[PBE0-D3(BJ)//ωB97X-D3(BJ)] the gas-phase dissociative electron attachment e⁻ + VF5 → VF4⁻ + F (remark: not checked against measurements): 0 K thermochemical limit for the reaction = -0.46 eV
[r²SCAN-D4//ωB97X-D3(BJ)] dissociation of NbS2 into NbS and S in the gas phase (remark: not checked against measurements): bond cleavage energy at 0 K = 5.06 eV
[r²SCAN+rVV10] initially clean m-ZrO2(-111) with an adsorbed HCl density of 5.3 × 10¹⁴ cm⁻², cell area 1.33 nm² (remark: a rebuilt layer, which a real surface needn't reach): pre-modification mean Bader charge of surface Zr that becomes bonded to 1 added Cl = 2.65 e, mean Bader charge of surface Zr bonded to 1 added Cl, after modification = 2.65 e, pre-modification average Zr–O back-bond distance (bonds that remain unbroken) at surface Zr sites that bind 1 added Cl = 2.162 Å, mean Zr–O back-bond length after modification, intact back bonds of surface Zr bonded to 1 added Cl = 2.145 Å
[B2GP-PLYP-D3(BJ)//ωB97X-D3(BJ)] the gas-phase dissociative ionization e⁻ + iPr-fmd → (CH3)2CHNCH + NiPr⁺ (rearranged) + 2 e⁻, parent molecule: the neutral radical of the N,N'-diisopropylformamidinato ligand (remark: not checked against measurements): 0 K thermochemical limit for the reaction = 9.88 eV
[HSE06 on r²SCAN+rVV10 geometries] Al_Ti at the 180° domain wall parallel to (100) in the tetragonal phase of BaTiO3, epitaxially strained to SrTiO3 (a and b fixed), charge state q = -1, defect at fractional coordinates (0.5, 0.5, 0.5) of the non-polar parent cell, one defect per 65 Å² of wall, planar wall motion (remark: not checked against measurements; uncorrected for its images' field, which can attract the wall; may not be converged with the cell's length): energy barrier for the domain wall to step through the defect in the easier direction = 0.270 eV, activation energy for the domain wall to step through the defect (harder direction) = 0.271 eV, overall migration barrier of the domain wall past the defect in the easier direction = 0.421 eV, E_a for domain-wall motion past the defect (overall, hard direction) = 0.422 eV
[ωB97M-V/SMD//B3LYP-D4] transition state in the aqueous cleavage of the Si-N bond of Si(OH)3-NHBH2 (a cluster model of SiBN) by H3PO4, 3 further explicit waters, etchant at 1 mol/L, direct path with no adduct; at this point: Si-O forms and Si-N breaks: Wiberg bond index of the Si–N bond to the leaving group = 0.46, IAO atomic charge at the Si centre = 1.89 e, leaving-nitrogen IAO charge = -0.85 e, Wiberg bond order of the Si–O bond being formed = 0.18
[HSE06 on r²SCAN+rVV10 geometries] GaN with dual cation substitution by Ca (12.5%) and Ti (12.5%) in the layered-hexagonal (h-BN-type) phase, layers held planar, σ = 0, single SQS configuration, Ga36Ca6Ti6N48 (remark: this method missed its lab check): computed bandgap (counting any defect levels) = 2.52 eV
[transition-state theory on r²SCAN+rVV10] bare Ru(0001) surface, reaction Ru(EtCp)2 → C14H17Ru* + H* (by C-H scission; Ru(EtCp)2 = bis(ethylcyclopentadienyl)ruthenium) at a full inhibitor layer of iodoethane (bound by EtI → C2H4* + I* + ½ H2; 2.5 per nm²), less one molecule per cell,, supercell area 1.57 nm², p_gas = 10 Pa (remark: not checked against measurements; with estimated vibrations): Arrhenius activation energy for reaction from the adsorbed state (250 °C) = 0.22 eV, log10 of the prefactor of the reaction from the adsorbed state in s⁻¹ at 250 °C = 13.1, log10 k_fwd (k_fwd in s⁻¹, adsorbed reactant) at 250 °C = 11.0, log10(k_rev/s⁻¹) at 250 °C = 5.8, log10 γ (γ = reaction probability per collision) at 250 °C = 0.0
[PBEsol on HSE06 geometries] alpha-quartz SiO2, vacancy on the oxygen sublattice (V_O), charge +1, spin 1/2, about C1 symmetry, nucleus: O with 2 Si at 1.61 to 1.62 Å, 1.62 Å from the atom with the most spin, the 2nd highest in isotropic coupling's size of 3 such (remark: this charge is never the stable one): Fermi contact hyperfine coupling a_iso of ¹⁷O = -90.0 MHz, anisotropic ¹⁷O hyperfine coupling constant b (A∥ = a + 2b) = -7.02 MHz, C_Q(¹⁷O) = -5.33 MHz, integrated spin magnetization in the atom's Voronoi volume = 0.054 electrons
[transition-state theory on ωB97M-V//r²SCAN+rVV10] OH- and NH-terminated β-Si3N4(0001) (6.0 OH/nm², 6.0 NH/nm²), tetrakis(dimethylamido)hafnium adsorbed on a full inhibitor layer of (dimethylamino)trimethylsilane (bound by SiMe3(NMe2) + H* → SiC3H9* + C2H7N; 2.0 per nm²), less one molecule per cell,, supercell area 1.50 nm², p_gas = 10 Pa (remark: not checked against measurements; the slab has a lower form; with estimated vibrations): log10 of the equilibrium fractional coverage by the intact molecule at 250 °C, ignoring reactions = -2.7
[ωB97M-V//ωB97X-D3(BJ)] the gas-phase dissociation triazole⁺ → C2H2N3 (SMILES C1=NC=N[N]1) + H⁺, parent molecule: 1,2,4-triazole (remark: not checked against measurements): 0 K dissociation energy = 8.25 eV
[DD-r²SCAN] θ-Al2O3 (space group C2/m), vacancy–nitrogen complex (V_O–N_O), ground-state configuration in each charge state (remark: not checked against measurements): relaxation volume (charge state +1, electron reservoir at the VBM) = 3.2 Å^3, V_rel (q = +1, E_F = CBM) = 10.5 Å^3, sensitivity of the defect formation energy to biaxial tensile strain in the (001) plane, charge state +1, electron chemical potential at the VBM = 1 meV/%, dE_f/dε (uniaxial stress ∥ [100], tensile ε > 0, q = +1, E_F = E_VBM) = -3 meV/%
[r²SCAN] wurtzite GaN (space group P63mc), hydrogen–arsenic complex (H_i–As_N), ground-state configuration in each charge state (remark: not checked against measurements): relaxation volume (charge state -1, electron reservoir at the VBM) = 21.1 Å^3, V_rel (q = -1, E_F = CBM) = 15.4 Å^3, sensitivity of the defect formation energy to biaxial tensile strain in the (001) plane, charge state -1, electron chemical potential at the VBM = -330 meV/%, strain derivative of the defect formation energy for uniaxial stress along [100] (tensile strain positive), charge state -1, E_F at the VBM, minimum over defect orientations = -113 meV/%, max ∂E_form/∂ε for [100] uniaxial stress, tension positive, maximum taken over orientations, charge state q = -1, ε_F = VBM = -111 meV/%
[CCSD(T)//ωB97X-D3(BJ)] the gas-phase ion-pair formation e⁻ + MoO2(NMe2) → MoO(NMe2)⁺ + O⁻ + e⁻ (remark: not checked against measurements; some of this molecule's thresholds have a large triples correction): 0 K thermochemical limit for the reaction = 12.60 eV
[rev-vdW-DF2] the reaction SiN* → N* + Si* on Si-terminated C54-TiSi2(111) (remark: not checked against measurements; the surface itself rearranges): energy of reaction with all species adsorbed separately = 0.02 eV
[ωB97M-V//ωB97X-D3(BJ)] gas-phase dissociative ionization e⁻ + CoMe(CO) → CoMe + CO⁺ + 2 e⁻ (remark: not checked against measurements; the double hybrid and the other functionals disagree): 0 K thermochemical limit for the reaction = 15.41 eV